harmonic transition-state theory on rev-vdW-DF2 predicts that the elementary step SiF<sub>2</sub>N(CH<sub>3</sub>)<sub>2</sub>* + * → SiFN(CH<sub>3</sub>)<sub>2</sub>* + F* on tetragonal WSi<sub>2</sub>(112) with Si termination (remark: this method missed its lab check on barriers) has a log10 of the forward rate coefficient in s⁻¹ at 200 °C of 5.9, a log10 of the forward rate coefficient in s⁻¹ at 300 °C of 7.1 and a log10 of the forward rate coefficient in s⁻¹ at 400 °C of 8.0.
r2SCAN+rVV10 gives atomic oxygen on the bare Ni(111) surface (adsorbate loading of 1.20 per nm²) an energy cost of deforming the surface to its adsorbed geometry of 0.13 eV, an interaction term of the adsorption energy, with adsorbate and surface in their deformed geometries of -5.57 eV, a nonlocal vdW term of the adsorption energy of -0.10 eV, an adsorption ΔZPE of 0.08 eV and a maximum harmonic frequency of the adsorbate of 567 cm^-1.
HISS predicts that Ge on Si's site next to a vacancy of N in beta-Si3N4 [P63/m] (on the N site with 3 Si neighbours at a mean 1.74 Å, net spin 1 μB at charge -2 and 0 μB at charge -3, in a metastable form at charge -2) (remark: it has rearranged away from the named sites; such values missed their lab check) has an emission bandwidth at 0 K for electron capture by a center of charge -2 of 0.56 eV.
CCSD(T)//ωB97X-D3(BJ) predicts that the gas-phase reaction Al(CH3CH(CH3)O)(CH3)2 + SiH(OSiH3)3 → AlH(CH3CH(CH3)O)(CH3) + Si(CH3)(OSiH3)3 (second reactant: a molecular model of a hydride; surface modeled: silica) (remark: not checked against measurements) has an enthalpy of reaction at 298 K of -12.1 kJ/mol.
CCSD(T)//ωB97X-D3(BJ) predicts that the gas-phase dissociative electron attachment e⁻ + TaCl2(OEt) → TaCl(OEt)⁻ + Cl (remark: not checked against measurements; a ground state's spin is unsure) has a thermodynamic energy threshold E<sub>thr</sub> at 0 K of 3.83 eV.
r2SCAN gives an O atom (bonded to 2 In, 1 Ga and 1 Zn; 3.80 Å from the defect) at interstitial H (charge -1; as H on metal; nearest metals Zn at 1.7 Å, Zn at 1.8 Å, In at 2.2 Å, Zn at 2.5 Å and In at 3.2 Å) in amorphous InGaZnO<sub>4</sub> (remark: not checked against measurements; a learned potential made the glass; usually not the lowest form at this charge; without the cell's charged background, about 0.2 eV higher per unit of positive charge; with the core hole its sign may differ) an initial-state O 1s core-level binding energy shift relative to the O average in the defect-free film of 0.30 eV and an initial-state O 1s core-level binding energy shift relative to the same atom in the defect-free structure of -0.07 eV.
HSE06 on r2SCAN geometries gives an O atom (bonded to 4 In; 3.13 Å from the defect) at an O vacancy (charge +2; the missing O was bonded to 2 In and 1 Zn; nearest metals In at 2.2 Å, Zn at 2.4 Å, In at 2.4 Å, In at 3.1 Å and Zn at 3.2 Å) in amorphous In-Ga-Zn oxide (In:Ga:Zn = 2:1:1) (remark: such values missed their lab check; a learned potential made the glass) an electric quadrupole coupling constant C_Q of the O-17 nucleus of -1.97 MHz.
transition-state theory on optB88-vdW//r2SCAN+rVV10 (no better than guessing on published processes) gives the initial uptake of (1-ethyl-1,4-cyclohexadiene)(ethylbenzene)ruthenium after the inhibitor acetylacetone (enol) (100 Pa; a layer with a one-molecule gap in each cell wherever it stays) on bare Ru(0001) versus methylated amorphous SiO2 (a model of SiOCH), with 2.8 Si-CH3 and 1.4 OH per nm² (precursor at 10 Pa) (remark: r2SCAN+rVV10 missed its lab check on sticking probabilities; first steps on ideal surfaces, not a film's selectivity; one patch of a glass that a learned potential made; the limits are for a further step that takes 1 s or no time; the slab may have a lower form; this approach missed its lab check on selectivity; uptake on Ru(0001) is rough; uptake on SiOCH may be too low) a log10 uptake-rate ratio, Ru(0001) over SiOCH, at 150 °C (lower bound) of -6.8, a log10 uptake-rate ratio, Ru(0001) over SiOCH, at 250 °C (lower bound) of -5.1, a log10 uptake-rate ratio, Ru(0001) over SiOCH, at 350 °C (lower bound) of -3.9, an orders of magnitude by which uptake on Ru(0001) is faster than on SiOCH at 150 °C, upper limit of -4.9, an orders of magnitude by which uptake on Ru(0001) is faster than on SiOCH at 250 °C, upper limit of -0.9 and an orders of magnitude by which uptake on Ru(0001) is faster than on SiOCH at 350 °C, upper limit of 0.9.
r2SCAN gives a free-standing 0.84 nm thick (111) film of PtAl [P213] (12 atomic layers, unlike faces with the top one Pt-terminated and cut 0.87 Å above the next Al layer, 300 K, current along [10-1]) (remark: not checked against measurements) a ballistic conductance divided by width (G<sub>b</sub>/W) of 3.51 G₀/nm, an area-specific ballistic conductance G<sub>bal</sub>/A of 0.322 ×10¹⁵ S/m², an area-normalized ballistic conductance relative to bulk of 1.64 and a (σ/τ)/(σ/τ)_bulk at equal constant τ of 0.866.
harmonic transition-state theory on RPBE//rev-vdW-DF2 predicts that the elementary step CH<sub>3</sub>N(CH<sub>2</sub>)CHC(CH<sub>2</sub>)O* + O* → CH<sub>2</sub>N(CH<sub>2</sub>)CHC(CH<sub>2</sub>)O* + OH* on Cu(111) has a log10 of the forward rate constant in site⁻¹ s⁻¹ at 200 °C and unit coverages of 7.2, a log10 of the forward rate constant in site⁻¹ s⁻¹ at 300 °C and unit coverages of 8.1, a log10 of the forward rate constant in site⁻¹ s⁻¹ at 400 °C and unit coverages of 8.8 and a log10 of the reverse rate constant in s⁻¹ at 300 °C, per site at unit coverages of 10.4.
harmonic transition-state theory on RPBE//rev-vdW-DF2 predicts that the reaction SiH2CH3* → CH3* + SiH2* on Co/Si-terminated CoSi2(110) has a log10 of the forward rate coefficient in s⁻¹ at 200 °C of -1.5, a log10 of the forward rate coefficient in s⁻¹ at 300 °C of 0.9, a log10 of the forward rate coefficient in s⁻¹ at 400 °C of 2.7 and a log10 of the reverse rate constant in s⁻¹ at 300 °C, per site at unit coverages of 4.7.
PBE0-D3(BJ)//ωB97X-D3(BJ) gives the gas-phase reaction Ru(chd)(CO)2 + Si(OH)(NH2)3 → RuH(OSi(NH2)3)(chd)(CO)2 (second reactant: a molecular model of a silanol on nitride; surface modeled: silicon nitride; chd: 1,3-cyclohexadiene) (remark: not checked against measurements; the new group bends back onto the metal, which a surface may not allow) an enthalpy of reaction at 298 K of -36.2 kJ/mol.
ωB97M-V//r2SCAN+rVV10 predicts that the reaction OH* + AcOH → OAc* + H2O (AcOH = acetic acid) on amorphous Ta<sub>2</sub>O<sub>5</sub> film surface with an areal OH density of 4.7/nm² (simulation cell cross-section 1.27 nm²) (remark: not checked against measurements; one patch of a glass that a learned potential made; the slab has a lower form) has an E(adsorbed products) − E(separated reactants) of -1.21 eV, a reaction energy from the separated reactants to the separated products of 0.00 eV, a ΔE<sub>r</sub> for non-interacting reactants going to non-interacting products, with the surface annealed of -0.33 eV and a desorption energy of the gaseous by-product of 1.21 eV.
ωB97M-V//r2SCAN+rVV10 predicts that B<sub>2</sub>H<sub>6</sub> adsorbate on a bare silicon (100) substrate, p(2×2) buckled-dimer surface (coverage 0.85 per nm², reacted: 1 of its B on 1 Si, 1 of its H on 1 Si, rearranged, and in the adsorbate 1 B-H bond opened) (remark: the same calculation in r2SCAN+rVV10 missed its lab check; other products may be lower) has an E<sub>ads</sub> for reactive adsorption from the gas phase (negative if exothermic) of -1.33 eV.
r2SCAN+rVV10 gives HF precursor or reactant on an unpassivated monoclinic HfO<sub>2</sub>(001) surface (coverage 0.95 per nm², reacted: split into F (on Hf) and H (on O), 1 F-H bond opened) (remark: not checked against measurements; the surface is metastable, as it has a lower form) an E<sub>ads</sub> for reactive adsorption from the gas phase (negative if exothermic) of -3.18 eV.
r2SCAN ΔSCF on r2SCAN+rVV10 geometries predicts that a surface Zn atom (bonded to 3 O, and to O of the adsorbate; 1.4 Å below the adsorbate-free surface's top heavy atom) beside the adsorbed product of the step OH* + CF3COOH → O2CCF3* + H2O on hydroxylated wurtzite ZnO(0001) with a bridging OH density of 5.6 × 10¹⁴ cm⁻² (coverage = 0.92/nm2) (remark: its lab check passed, but had no case like this; the slab has an unscreened polarization field; the slab's own field lowers the top's lines by roughly 0.2 eV against the substrate's; the product may have lower forms) has a Zn 2p3/2 binding energy shift relative to the substrate peak of 0.16 eV and an initial-state contribution to the Zn 2p3/2 core-level shift relative to the substrate peak of 0.00 eV.
dielectric-dependent r2SCAN hybrid on r2SCAN geometries gives the 30° Shockley partial in BAs [F-43m] (Burgers vector 1/6⟨112⟩, line along ⟨110⟩, glide plane (111), core structure: glide set, with its core atoms paired along the line, dipole array with cores 16 Å apart) (remark: not checked against measurements) a total energy per unit length of dislocation line, E<sub>core</sub> + E<sub>el</sub> + E<sub>SF</sub>, As/B core average of 0.705 eV/Å.
HSE06 ΔSCF on r2SCAN+rVV10 geometries gives a surface F atom (bonded to Al, and to In of the adsorbate; 0.7 Å below the adsorbate-free surface's top heavy atom) beside intact adsorbed InMe3 on F-terminated amorphous Al<sub>2</sub>O<sub>3</sub> (7.2 F nm⁻²) (coverage = 0.90/nm2) (remark: its lab check passed, but had no case like this; one small patch, and a learned potential made the glass; the surface is metastable, as it has a lower form; at best metastable, as a reacted form is lower; a bond of the surface opens) a F 1s core-electron binding energy (CEBE) from the adsorbate-free substrate's vacuum level on a scale anchored to one measured line of 691.91 eV.
r2SCAN-D4//ωB97X-D3(BJ) predicts that the gas-phase reaction MoO2Br2 + HOSiH2OSiH2OH → MoO(OSiH2OSiH2OH)(OH)Br2 (second reactant: a molecular model of a pair of neighbouring silanols; surface modeled: silica) (remark: not checked against measurements; a proton relay through the neighboring OH wasn't searched, and can be far lower; another of the model's groups binds in the highest saddle, which may lie too low) has an enthalpic barrier at 298 K from infinitely separated reactants along the singlet reaction path of 21.7 kJ/mol.
RPBE//r2SCAN+rVV10 predicts that Al(110) slab, initially bare, with Br surface coverage of 6.7 atoms per square nanometre (0.90 nm^2 surface supercell) (remark: r2SCAN+rVV10 missed its lab check on level shifts) has a vacuum level relative to the Fermi level of 4.82 eV and a change in work function from the unmodified surface of 0.79 eV.
r2SCAN with HSE06 band edges + a polaron self-interaction correction predicts that Sr<sub>Zr</sub> in polar orthorhombic ZrO<sub>2</sub> (remark: a charge may not be stable; such peaks were too low in GaN) has an emission peak energy for radiative electron capture in charge state -1 of 2.99 eV.
RPBE-D3//r2SCAN+rVV10 predicts that CF<sub>4</sub> on dried a-SiO<sub>2</sub>, free OH density 1.4 × 10¹⁴ cm⁻², with strained, exposed Si (not dissociated, surface concentration 0.69E14 cm-2) (remark: the same calculation in r2SCAN+rVV10 missed its lab check; one small patch, and a learned potential made the glass; the surface is metastable, as it has a lower form) has an adsorption energy, negative when adsorption is favourable of -0.17 eV.
optB88-vdW//rev-vdW-DF2 gives SiHCl(ads) → SiCl(ads) + H(ads) on Si-terminated Mo<sub>3</sub>Si(110) (remark: the same calculation in rev-vdW-DF2 missed its lab check; the top lies below the separated reactants or products) a forward activation barrier from the adsorbed reactant of 0.19 eV.
r2SCAN+rVV10 predicts that rutile TiO<sub>2</sub> with 2 Sc_Ti and 1 V_O per 8-f.u. cell (energetically preferred among sampled configurations, (110) thin film coherent with SnO<sub>2</sub>, Cm structure) (remark: not checked against measurements; for one orientation of the dopants) has an O character of the VBM of 0.99, a titanium character of the conduction-band-edge states of 0.91 and an oxygen character of the conduction-band-edge states of 0.07.
r2SCAN+rVV10 gives the etch step (*Ge)SiH3 + H(g) → *Ge• + SiH4(g) (H• breaking the last Si-Ge back bond, from the Si side; once the site has reacted with 2 H2) on Si0.5Ge0.5(100)-(2×1), with one H on each dimer atom (at a site where one Si atom starts bonded to H at 1.48, H at 1.48, H at 1.49, Ge at 2.39 Å, 1.22 nm² cell) (remark: not checked against measurements; one random arrangement of the alloy) a reaction energy from the separated reactants to the separated products of -1.55 eV.
RPBE//r2SCAN+rVV10 predicts that a neutral C atom on Si's site in clean Si(001)-2×1, calculated in a cell of four dimers (1.18 nm² cell) (remark: r2SCAN+rVV10 missed its lab check) has a segregation energy from the ninth atomic layer to the sixth atomic layer (negative if favourable) of -0.05 eV.
B3LYP-D4/C-PCM predicts that the first reaction intermediate formed when HF breaks the Si-Ge bond of Si(SiH<sub>3</sub>)<sub>2</sub>(OH)-GeH<sub>3</sub> (a model cluster for SiGe) in water (3 further explicit waters, etchant at 1 mol/L, associative path; at this point: adduct) has a Si–Ge(leaving group) distance of 2.603 Å, a Si–F distance to the incoming group of 1.787 Å and a ∠(new bond, bond to LG) of 176 degrees.
PBEsol on r2SCAN+rVV10 geometries predicts that an unsupported (100) nanosheet comprising 6 cationic layers of orthorhombic Pca21-Hf<sub>0.5</sub>Zr<sub>0.5</sub>O<sub>2</sub> (spontaneous polarization along c, Hf/Zr/Hf/Zr plane sequence, top and bottom surfaces each with 3 H<sub>2</sub>O added per 26 Å²) (remark: the same calculation in r2SCAN+rVV10 missed its lab check) has a surface formation energy (mean of both faces, relative to the crystal and free H2O at 0 K) of -0.6 J m-2 and an energy of adsorption on the initially bare film, per H<sub>2</sub>O (negative when energetically favoured) of -1.123 eV.
PBEsol gives P substituting for Ir at the metastable form of the coincidence interface of IrAl(110) with O-terminated α-quartz SiO2(0001) (one solute atom per 1.27 nm², matched at 10:6 surface cells, rotated by 0°, SiO2 strained by 1.4% and -0.6%) (remark: not checked against measurements; an idealized interface, with no sites tried inside the SiO2; the partner has distorted; the clean interface may be only metastable) a segregation energy at the most stable site, relative to a substitutional site in bulk IrAl (negative = favorable segregation) of -5.11 eV.
ωB97M-V/SMD//B3LYP-D4 with 12 explicit outer waters gives [CrO<sub>3</sub>F<sub>2</sub>]2− in water (singlet trigonal-bipyramidal complex) a total charge on the outer waters from IAO population analysis of -0.42 e.
ωB97M-V//ωB97X-D3(BJ) gives the gas-phase dissociation Ni(CO)3(CNMe)⁻ → Ni(CO)2(CNMe)⁻ + CO (CNMe: methyl isocyanide) (remark: not checked against measurements; the double hybrid and the other functionals disagree; the ion is at best metastable; a dipole-bound anion wouldn't show in this basis) a D(0 K) of 0.35 eV.
r2SCAN+rVV10 predicts that Mo(CO)6 adsorbed on a full inhibitor layer of octylphosphonic acid (bound by OctPO3H2 → PC8H18O3* + ½ H2; 5.4 per nm²) on bare W(110) (1.48 nm² cell) (remark: not checked against measurements) has a ΔE<sub>ads</sub> for the molecularly adsorbed state (negative = stable) of -0.51 eV.